Simulation summary

[r2SCAN+rVV10] a 3-atom W cluster on Si(111), with one CH3 on each top Si atom, unreacted with the surface (remark: this method missed its lab check; may include a change of the surface itself; rests on an intact structure that is metastable against reacting with the surface; the flat form isn't level): energy of the heaped or upright form less the flat-lying form = 0.05 eV
[r2SCAN+rVV10] Pca2₁ HfO2 with 18.8% Al on cation sites, compensated by vacancies on 4.69% of O sites, zero stress, single Hf26Al6O61 SQS, single domain, axis 1 ∥ long axis, axis 3 ∥ P (fluorite reference) (remark: not checked against measurements; the polar phase is strongly distorted; uncertain, as one strain is very soft): piezoelectric coefficient d33 = -14.7 pm/V, piezoelectric coefficient d31 = -10.4 pm/V, piezoelectric coefficient d32 = 2.1 pm/V, piezoelectric coefficient d15 = -13.6 pm/V, piezoelectric coefficient d24 = 11.4 pm/V
[PBEsol (partly with r2SCAN force constants) + T-matrix and Boltzmann transport] zinc-blende GeSi, chromium substituting for silicon (Cr_Si), 1×10²⁰ neutral defects per cm³, each with 2 unpaired electrons, host modeled as ordered (remark: the same calculation in r2SCAN missed its lab check; leaves out scattering by the defect's spin or reorientation; from a small supercell, whose images affect the defect strongly; the real, disordered material conducts heat much less well): average rate of phonon scattering by defects at 0.5 THz from bond-stiffness changes alone = 0.040 ns⁻¹, average rate of phonon scattering by defects at 1 THz from bond-stiffness changes alone = 0.74 ns⁻¹, average rate of phonon scattering by defects at 1.5 THz from bond-stiffness changes alone = 5.4 ns⁻¹, average rate of phonon scattering by defects at 2 THz from bond-stiffness changes alone = 65 ns⁻¹, average rate of phonon scattering by defects at 3 THz from bond-stiffness changes alone = 80 ns⁻¹, average rate of phonon scattering by defects at 4 THz from bond-stiffness changes alone = 71 ns⁻¹
[optB88-vdW//rev-vdW-DF2] reaction CH* → C* + H* on Ni-terminated δ-Ni2Si(100) (axes b < a < c) (remark: the same calculation in rev-vdW-DF2 missed its lab check): intrinsic activation energy of the surface step, from the adsorbed reactant = 1.27 eV
[HSE06-D3//r2SCAN+rVV10] SiH3(NMe2) adsorbed on hydroxylated monoclinic ZrO2(-111), with 4.5 bridging OH per nm², not dissociated, surface concentration 0.75E14 cm-2 (remark: not checked against measurements; a bond of the surface opens): adsorption energy E_ads (negative = exothermic) = -2.22 eV
[optB88-vdW//rev-vdW-DF2] CH3O adlayer on the Ru(0001) surface, surface cell area 1.02 nm²: coverage-dependent average formation energy per adsorbate, θ = 8.8 nm⁻², relative to CH4, H2O and H2 in the gas phase = 0.61 eV, coverage-dependent average formation energy per adsorbate, θ = 9.8 nm⁻², relative to CH4, H2O and H2 in the gas phase = 0.75 eV, coverage-dependent average formation energy per adsorbate, θ = 10.8 nm⁻², relative to CH4, H2O and H2 in the gas phase = 0.93 eV, coverage-dependent average formation energy per adsorbate, θ = 11.8 nm⁻², relative to CH4, H2O and H2 in the gas phase = 1.09 eV
[r2SCAN on r2SCAN+rVV10 geometries] α-cristobalite SiO2(101) with 4.9 Q³ silanols/nm², C atom (in C9H22N3, which has no bond to the surface; bonded to 3 H and N; one of 2 alike) of reacted N,N'-diisopropyl-N'',N''-dimethylguanidine (turned into C9H22N3 (with H from the slab, with no bond to the surface)), adsorption density 0.61 nm⁻² (remark: other products may be lower): C Bader charge (ground state) = 0.37 e, Bader charge on core-ionised C, counting the hole's positive charge = -0.77 e, core-hole-induced increase in the adsorbate's Bader electron count (overestimates CT) = 0.06, range of initial-state C 1s core-level shifts among like atoms (max − min) = 0.06 eV
[r2SCAN meta-GGA] amorphous InGaZnO4 generated with a cooling rate of 270 K/ps, O atom (bonded to 2 In and 1 Ga; 2.31 Å from the defect) at interstitial H (charge -1; as a hydroxyl; nearest metals Ga at 2.3 Å, Ga at 2.8 Å, In at 3.3 Å, In at 3.3 Å and In at 3.6 Å) (remark: not checked against measurements; a learned potential made the glass; metals trap two of the electrons, and in HSE06 such forms are almost never as stable as charge +1; without the cell's charged background, about 0.2 eV higher per unit of positive charge; with the core hole its sign may differ): initial-state O 1s core-level shift (CLS) from the mean O binding energy in the defect-free film = -0.07 eV, O 1s binding energy shift in the initial-state approximation, relative to the same atom without the defect = -0.01 eV
[ωB97M-V//ωB97X-D3(BJ)] the gas-phase dissociative ionization e⁻ + SeH(vinyl) → Se(vinyl) + H⁺ + 2 e⁻ (remark: not checked against measurements): thermochemical reaction threshold ΔE(0 K) = 16.50 eV
[transition-state theory on rev-vdW-DF2//r2SCAN+rVV10] non-crystalline Si3N4 with 4.3 surface NH2 and 4.3 surface NH per square nanometer, MoCl5 adsorbed on a full inhibitor layer of HCOOH (bound by HCOOH + NH2* → CHO2* + NH3; 4.3 per nm²), less one molecule per cell,, 1.16 nm² surface unit cell, gas-phase pressure of 10 Pa (remark: not checked against measurements; one patch of a glass that a learned potential made; the slab has a lower form; with estimated vibrations): log10(θ) at adsorption-desorption equilibrium for the intact molecule, 400 °C, reactions ignored = -5.1
[ωB97M-V//ωB97X-D3(BJ)] gas-phase dissociation Si(tBu)Cl2⁺ → SiCl2 + tBu⁺ (remark: not checked against measurements; unsure, as CCSD(T) disagrees): fragmentation energy at 0 K = 1.26 eV
[G0W0@r2SCAN + r2SCAN relaxation energies] α-AlF3 (space group R-3c), interstitial Si (remark: a lower state may be missing; the host's gap may be too narrow; not converged with the cell's size; not checked against measurements): trap level Et − Ev (−1/0) = 10.61 eV, trap level Et − Ev (−2/−1) = 11.54 eV
[BEEF-vdW on rev-vdW-DF2 geometries] pristine Co(0001), ordered monolayer of the phosphonic acid C12H27O3P (R-PO(OH)2 → RPO3H* + ½ H2, R = dodecyl), molecular coverage 4.76 nm⁻², 1 per periodic cell (remark: not checked against measurements; uncertain by about 0.2 μB): change in the ferromagnetic slab's spin magnetic moment on monolayer formation = 0.0 μB per molecule
[r2SCAN+rVV10 on rev-vdW-DF2 geometries] pristine Mo(110), ordered monolayer of the alkyne C8H6 (R-C≡CH → RCC* + ½ H2, R = phenyl), molecular coverage 4.77 nm⁻², 2 per periodic cell (remark: not checked against measurements): per-molecule reaction energy ΔEr (from the uncoated surface and gaseous reactant, ΔEr < 0 favorable) = -3.94 eV, work function Φ of the uncoated substrate = 4.75 eV
[GGA-PBEsol] perovskite-structured CaZrO3, biaxially strained (001) film, ε = -3%, space group P21/m, pseudo-cubic frame with a ≤ b (remark: the same calculation in r2SCAN+rVV10 missed its lab check; r2SCAN+rVV10 missed a lab check of how strain shifts anatase's soft mode): soft-mode frequency along the a axis = 214 1/cm, soft TO mode frequency for E ∥ b = 69 1/cm, soft TO mode frequency for E ∥ c = 105 1/cm, relative contribution of the soft mode to the lattice dielectric constant along a = 0.35, soft-mode fraction of the ionic dielectric constant along b = 0.55, soft-mode fraction of the ionic dielectric constant along c = 0.45
[harmonic transition-state theory on r2SCAN+rVV10//rev-vdW-DF2] splitting of chemisorbed RuH2(PF3) into adsorbed RuH(PF3) and a hydrogen adatom on Al-terminated RuAl(100) (remark: the same calculation in rev-vdW-DF2 missed its lab check on barriers): log10 of the forward rate constant in s⁻¹ at 200 °C = 3.8, log10 of the forward rate constant in s⁻¹ at 300 °C = 5.6, log10 of the forward rate constant in s⁻¹ at 400 °C = 6.8, lg(k_rev/s⁻¹) at 300 °C, site-normalised, unit coverages = 13.0